## interstitial H near the interface of HfO2 on GaAs(110), 0.0 Å into the GaAs from interface 2, the lower (110) face of GaAs against HfO2, bonded to 1 H at charge +1, bonded to 1 Hf at charge -1
HSE06 hybrid DFT results
remark: one site in one model; the defect moves or rebonds away from this site; this method missed its lab check
+1/-1 trap level above the GaAs valence band edge: 0.90 eV
E_c − E(+1/-1), GaAs: 0.35 eV
(+1/-1) charge transition level above the VBM of amorphous HfO2: 4.00 eV
CTL (+1/-1) depth below the a-HfO2 CBM: 1.56 eV

## interstitial O near the interface of Al2O3 on Ga-terminated GaAs(001), 0.5 Å into the GaAs from interface 2, the lower cation-terminated (001) face of GaAs against Al2O3, bonded to 1 As + 1 Ga at charge 0, bonded to 1 Al + 2 Ga at charge -2
HISS results
remark: one site in one model; a metastable level in HSE06; its depth differs with its charge; the same calculation in HSE06 missed its lab check
-1/-2 trap level above the GaAs valence band edge: 0.62 eV